First-principles data

At the DFT (PBEsol) level, tetragonal ScPtCu (No. 107) shows a formation energy of -0.72 eV per atom.
At the OFR2 level, monoclinic CdScGaSe₂Te₂ (No. 5) shows a calculated smallest direct gap of 1.682 eV.
According to r2SCAN meta-GGA, tetragonal Pt₃Pd (No. 139) (+1.5% (001) biaxial strain) (remark: without LO-TO splitting) has a highest zone-center phonon of 200 cm⁻¹.
At the r2SCAN meta-GGA level, rhombohedral Sc₂GaAl₃ (No. 166) shows a phonon-limited resistivity at 300 K of 17.8 μΩ cm.
According to HSE06 hybrid DFT, CoNiCu (P3m1) has a volume of 11.4 Å³ per atom.
According to PET-OMat-S (machine-learned potential), monoclinic HfZr₂MoN₄ (No. 10) has a shear modulus (Hill average) of 110.5 GPa, a Young's modulus (Hill average) of 289.9 GPa, a Poisson's ratio (Hill average) of 0.312, a longitudinal speed of sound in a polycrystal of 6.608 km/s, a transverse speed of sound in a polycrystal of 3.454 km/s and an elastic Debye temperature of 509.7 K.
According to DFT (PBEsol), rhombohedral ScCuGa₂ (No. 166) (remark: without LO-TO splitting) has a highest zone-center phonon of 245 cm⁻¹.
At the PET-OMat-S (machine-learned potential) level, orthorhombic CaCu₂GeS₄ (No. 23) shows a lowest optical phonon at the zone centre (negative if imaginary) of 59.08 cm⁻¹.
According to r2SCAN meta-GGA, monoclinic Zn₄SSe₃ (No. 8) (-1.5% biaxial strain in (001), no Poisson relaxation) has a mean distance to the nearest neighbour of 2.370 Å, a shortest distance from S to its first shell of neighbours of 2.313 Å and a longest distance from S to its first shell of neighbours of 2.344 Å.
According to optB88-vdW, cubic Ba₂RuH₆ (No. 225) has a hole mass (harmonic mean over directions) of 5.234 m_e.
According to r2SCAN meta-GGA, tetragonal Pb₂Fe₂OS₂F₂ (No. 139) (-1% (001) biaxial strain) has a lattice constant a of 3.953 Å, a lattice constant c of 18.81 Å, a density of 7.278 g/cm³, a mean distance to the nearest neighbour of 2.355 Å, a shortest distance from O to its first shell of neighbours of 1.976 Å and a longest distance from O to its first shell of neighbours of 1.976 Å.
At the PET-MAD-S 1.6 (machine-learned potential) level, orthorhombic B₄P₃Sb (No. 38) (ε_[001] = -0.75%, uniaxial) shows a volume of 13.1 Å³ per atom.
According to PET-MAD-S 1.6 (machine-learned potential), tetragonal TaWV₂Ge₂ (No. 99) (remark: doubtful: the cell is unstable against strain in DFT) has a bulk modulus of 200 GPa.
At the r²SCAN-L level, Sr2CoAuC (P4/mmm) shows a density of states within about 0.2 eV of the Fermi level of 0.442 states/eV per atom.
According to rVV10, VSnS2Se2 (P-3m1) (-2% biaxial strain in the (0001) plane) has a density of states within about 0.2 eV of the Fermi level of 0.285 states/eV per atom, a spin polarisation near the Fermi level of 68.40 %, a largest spin moment on one atom of 1.158 μB, an energy relative to the unstrained cell of 7.644 meV/atom and a mean in-plane stress, positive in tension of -2.813 GPa.
At the DFT-LDA level, tetragonal Pt₂CuZn (No. 123) (remark: without LO-TO splitting) shows a highest zone-center phonon of 236 cm⁻¹.